the reaction SiHBr* → SiBr* + H* on Si-terminated TaSi2(10-12) by r²SCAN+rVV10//rev-vdW-DF2 (remark: the same calculation in rev-vdW-DF2 missed its lab check; the surface itself rearranges) => activation energy (Ea) relative to the adsorbed reactant state 0.08 eV
reaction Rh(C2H4)(acac)* → Rh(acac)* + C2H4* on Rh(111), acac: acetylacetonate by r²SCAN+rVV10//rev-vdW-DF2 (remark: the same calculation in rev-vdW-DF2 missed its lab check; the saddle has no imaginary mode on a rigid slab; the slab's lower magnetic state isn't used; the top lies below the separated reactants or products) => activation energy (Ea) relative to the adsorbed reactant state 0.30 eV
loss of one H atom from adsorbed Cu(C₂H₅) to the surface, forming Cu(C₂H₄)* and H*, on Al-terminated CuAl₂(001) (θ phase) by r²SCAN+rVV10//rev-vdW-DF2 (remark: the same calculation in rev-vdW-DF2 missed its lab check; the barrier may be too low, as DFT didn't follow the whole path) => activation energy (Ea) relative to the adsorbed reactant state 0.71 eV
the reaction Mo(CH2CHCHCH2)2* → Mo(CH2CHCHCH2)(CH2CHCCH2)* + H* on Mo(110) by RPBE//rev-vdW-DF2 (remark: the barrier may be far too high, as the path may not begin at the reactant's lowest pose) => activation energy (Ea) relative to the adsorbed reactant state 0.85 eV
the reaction SiBrI* → SiBr* + I* on Si-terminated tetragonal MoSi2(112) by optB88-vdW//rev-vdW-DF2 (remark: the same calculation in rev-vdW-DF2 missed its lab check) => activation energy (Ea) relative to the adsorbed reactant state 0.08 eV
the reaction C2* → 2 C* on Ir(211) by r²SCAN+rVV10//rev-vdW-DF2 (remark: the same calculation in rev-vdW-DF2 missed its lab check) => activation energy (Ea) relative to the adsorbed reactant state 1.49 eV
SiHCl* dissociation to SiCl* + H* on the NiSi(111) surface exposing both Ni and Si by r²SCAN+rVV10//rev-vdW-DF2 (remark: the same calculation in rev-vdW-DF2 missed its lab check; the saddle is mainly another motion than the bond's breaking) => activation energy (Ea) relative to the adsorbed reactant state 0.26 eV
ring-opening step cyclo[C(CHC)CCCHCHCH]* -> CCHCHCHC(C)CHC* on the Ru(0001) surface by r²SCAN+rVV10//rev-vdW-DF2 (remark: the same calculation in rev-vdW-DF2 missed its lab check) => activation energy (Ea) relative to the adsorbed reactant state 0.96 eV
WOF₄* → WOF₃* + F* on W(110) by RPBE//rev-vdW-DF2 => activation energy (Ea) relative to the adsorbed reactant state 0.07 eV, energy of the activated complex relative to the reactant in the gas phase -1.38 eV
surface step cyclo[CH(SiI)CHCHCHCH]* → (Cp)* + SiI* on the Si-terminated C54-TiSi₂(111) surface by rev-vdW-DF2 (remark: this method missed its lab check) => activation energy (Ea) relative to the adsorbed reactant state 0.68 eV
the reaction Si2H6* → 2 SiH3* on Si-terminated CoSi2(111) precovered with 16.1 Si per nm², 1.12 nm² cell by RPBE//rev-vdW-DF2 (remark: the reactant is unbound in this method, so this means little) => activation energy (Ea) relative to the adsorbed reactant state 1.28 eV
NO* → N* + O* on Si-terminated Mo₅Si₃(110) by optB88-vdW//rev-vdW-DF2 (remark: the same calculation in rev-vdW-DF2 missed its lab check) => activation energy (Ea) relative to the adsorbed reactant state 0.27 eV
the reaction SiH2N(C(CH3)(NCH3))(CH3)* → Me-amd* + SiH2* on Si-terminated NiSi2(111), Me-amd: N,N'-dimethylacetamidinate by rev-vdW-DF2 (remark: this method missed its lab check) => activation energy (Ea) relative to the adsorbed reactant state 0.69 eV
the reaction AlH(CH2CHCH2)* → Al(CH2CHCH2)* + H* on Al/Ir-terminated IrAl(110) by r²SCAN+rVV10//rev-vdW-DF2 (remark: the same calculation in rev-vdW-DF2 missed its lab check) => activation energy (Ea) relative to the adsorbed reactant state 0.17 eV
reaction of adsorbed Mo(NH₂)F₅ to form adsorbed Mo(HF)(NH)F₄ at the molybdenum/nitrogen-terminated (001) face of beta-phase Mo₂N by r²SCAN+rVV10//rev-vdW-DF2 (remark: the same calculation in rev-vdW-DF2 missed its lab check; may include the slab's own magnetism; only an estimate, as no saddle converged; further bonds break past the saddle; the top lies below the separated reactants or products) => activation energy (Ea) relative to the adsorbed reactant state 0.94 eV
conversion of Ta(CH₃O)(NH)* to Ta(CH₃OH)N* on N-terminated ε-TaN(101̄1) by r²SCAN+rVV10//rev-vdW-DF2 (remark: the same calculation in rev-vdW-DF2 missed its lab check) => activation energy (Ea) relative to the adsorbed reactant state 2.07 eV
SiF₂CH₃* → CH₃* + SiF₂* on Si-terminated PtSi(011) (b < a < c) by RPBE//rev-vdW-DF2 => activation energy (Ea) relative to the adsorbed reactant state 1.49 eV
CH₃CHCHC(CH₃)O* dissociation to CH₃CCHC(CH₃)O* + H* on the RhAl(110) surface exposing both Al and Rh by r²SCAN+rVV10//rev-vdW-DF2 (remark: the same calculation in rev-vdW-DF2 missed its lab check) => activation energy (Ea) relative to the adsorbed reactant state 0.78 eV, energy of the activated complex relative to the reactant in the gas phase -1.16 eV
the reaction HCHO* → HCO* + H* on Ni-terminated δ-Ni2Si(100) (axes b < a < c) by RPBE//rev-vdW-DF2 => activation energy (Ea) relative to the adsorbed reactant state 0.28 eV, energy of the activated complex relative to the reactant in the gas phase -0.16 eV
Ti(NH₂)Br* dissociation to Ti(NH)Br* + H* on the TiN(100) surface exposing both N and Ti by optB88-vdW//rev-vdW-DF2 (remark: the same calculation in rev-vdW-DF2 missed its lab check; the barrier may be too low, as DFT didn't follow the whole path) => activation energy (Ea) relative to the adsorbed reactant state 0.82 eV
CH₂CH* → CH₂* + CH* over the Si-terminated (011) facet of RhSi (MnP-type structure, b < a < c) by r²SCAN+rVV10//rev-vdW-DF2 (remark: the same calculation in rev-vdW-DF2 missed its lab check) => activation energy (Ea) relative to the adsorbed reactant state 1.60 eV
reaction cyclo[CCCHCHCH]* → CCHCHCHC* on Al-terminated γ-TiAl(110) by r²SCAN+rVV10//rev-vdW-DF2 (remark: the same calculation in rev-vdW-DF2 missed its lab check; the slab's lower magnetic state isn't used) => activation energy (Ea) relative to the adsorbed reactant state 0.23 eV
OCHNCHC(O)O* → OCHNCHCO* + O* on Cu(111) by r²SCAN+rVV10//rev-vdW-DF2 (remark: the same calculation in rev-vdW-DF2 missed its lab check) => activation energy (Ea) relative to the adsorbed reactant state 1.04 eV
the reaction CH3CHCH* → CH3CCH* + H* on Si-terminated Mo3Si(110) by rev-vdW-DF2 (remark: this method missed its lab check) => activation energy (Ea) relative to the adsorbed reactant state 0.74 eV
dissociation step *HCOOH → *HCO + *OH on the (111) facet of Ni by RPBE//rev-vdW-DF2 => activation energy (Ea) relative to the adsorbed reactant state 1.10 eV, energy of the activated complex relative to the reactant in the gas phase 1.05 eV
elementary step CH₂NH* → CH₂* + NH* on CoSi(100) with mixed Co/Si termination by RPBE//rev-vdW-DF2 => activation energy (Ea) relative to the adsorbed reactant state 1.34 eV, energy of the activated complex relative to the reactant in the gas phase 0.11 eV
elementary step Al(CH₃)Cl₂* → AlCl₂* + CH₃* on NiAl(110) with mixed Al/Ni termination by r²SCAN+rVV10//rev-vdW-DF2 (remark: the same calculation in rev-vdW-DF2 missed its lab check) => activation energy (Ea) relative to the adsorbed reactant state 0.73 eV, energy of the activated complex relative to the reactant in the gas phase -0.96 eV